monoclinic Ga2S3 by r²SCAN+D3(BJ)-ATM → static dielectric constant ε_0 9.4 [measured: Ga2S3 (γ, F-43m): static permittivity 7.5 (298 K, infrared reflectivity)]
ZrSrSi2O7 (C2), under biaxial strain of +1% in the (001) plane by r2SCAN → static dielectric constant ε_0 12.2
ordered YInSe0.5S2.5 (P1) by PBEsol → static dielectric constant ε_0 19.8
wurtzite InP (P63mc), (11-20) plane strained biaxially by -2.4%, remaining dimensions unchanged by PBEsol (remark: doubtful) → static dielectric constant ε_0 12.9 [measured: unstrained InP (phase not stated): static permittivity 12.61 (298 K, from infrared data)]
Zn3BeSeTeS2 (Pmm2) by r²SCAN+D3(BJ) → static dielectric constant ε_0 9.2
ordered Ga0.8Al0.2As (I-4) by PBEsol (remark: doubtful) → static dielectric constant ε_0 14.8
Be2Cd3STe4 (Imm2), at 4 GPa by PBEsol (remark: doubtful) → static dielectric constant ε_0 10.8
YRa2SbO6 (Fm-3m) by r2SCAN → static dielectric constant ε_0 18.4